formula	system	theory	d(O–H) of the new bond in the product [Å]
α-quartz SiO2(0001) with 9.7 geminal silanols per nm²	etch step (*O)SiF3 + HF(g) → *OH + SiF4(g) (HF breaking the last Si-O back bond; once the site has reacted with 1 HF), 1.44 nm² cell	r²SCAN+rVV10	0.98